DFT results

| Compound | Space group | Case | Functional | Remark | Result | expt. |
|---|---|---|---|---|---|---|
| Se | Pm$\bar{3}$m, no. 221 | (111) surface, 9.7 Å thick film | WC | doubtful | work function φ 5.83 eV | Se (gray, P3121): work function 5.9 eV (listed as electronic, not thermal, work function) |
| GeSe$_{2}$Sn | Cm, no. 8 | neutral Ge-on-Se antisite defect (site 1 of 8), supercell of 48 atoms | HSE06 | - | calculated ε(lowest unoccupied) − ε(highest occupied) 0.000 eV | - |
| Au$_{4}$SnSr | F$\bar{4}$3m, no. 216 | La atom occupying a Sr lattice site, 1 of 4 replaced | HSE06 | doubtful: it includes the strain energy of another functional's geometry | energy of substitution -0.71 eV | - |
| BrIN$_{2}$Sr$_{4}$ | R$\bar{3}$m, no. 166 | C atom occupying a N lattice site, 1 of 8 replaced | r2SCAN | - | energy of substitution 3.53 eV | - |
| NbSi$_{4}$Ti | F222, no. 22 | - | revTPSS | - | DOS near E$_{F}$ (about ±0.4 eV) 0.285 states/eV per atom | - |
| Ni$_{6}$PdV | P4/mmm, no. 123 | neutral Pd vacancy defect, pure-element reservoirs, 32-atom supercell | optPBE-vdW | doubtful: it includes the strain energy of another functional's geometry | energy of formation 0.86 eV | - |
| Co$_{2}$Sc$_{7}$Se$_{2}$ | Imm2, no. 44 | (010) surface, 13.8 Å thick film | LDA | - | DOS near E$_{F}$ (about ±0.2 eV) 1.018 states/eV per atom | - |
| MgPb$_{2}$SnTe$_{4}$ | P$\bar{1}$, no. 2 | - | HSE06 | - | a 4.473 Å; b 7.748 Å; length of lattice vector c 7.784 Å; density ρ 6.965 g/cm³; mean nearest-neighbour distance 3.085 Å; mean nearest-neighbour (NN) distance of tellurium for a coordination number of 6 3.172 Å | - |
| AsHf$_{2}$P | P6$_{3}$/mmc, no. 194 | - | r2SCAN-L | - | DOS near E$_{F}$ (about ±0.2 eV) 0.241 states/eV per atom | - |
| congolite (B$_{7}$ClFe$_{3}$O$_{13}$) | - | - | LDA | - | maximum local spin moment 3.277 μB | - |
| NiSe$_{4}$Y$_{5}$ | I4/m, no. 87 | (110) surface, 12.6 Å thick film | HSE06 | - | work function φ 3.10 eV | - |
| WRh3 | P63/mmc | Si substituting for Rh, 1 in 18 | PBEsol | doubtful | energy of substitution -0.10 eV | - |
| C$_{3}$Nb$_{2}$Ta | P4/nmm, no. 129 | - | PBEsol | without LO-TO splitting | highest Γ-point phonon frequency 643 cm⁻¹ | - |
| Al$_{2}$Ru | Fddd, no. 70 | - | LDA | doubtful: the gap is so narrow that the bands may be crossed or inverted | calculated smallest direct gap 1.206 eV | - |
| Au$_{3}$In$_{4}$Sb$_{2}$ | Immm, no. 71 | (100) surface, 9.3 Å thick film | optB88-vdW | - | work function φ 4.16 eV | - |
| InMg$_{5}$Rh$_{4}$ | P4/mmm, no. 123 | (110) surface, 4.4 Å thick film | r2SCAN | - | mean nearest-neighbour distance 2.649 Å; film thickness t from the outermost nuclear positions 3.129 Å; shortest interatomic contact 2.552 Å | - |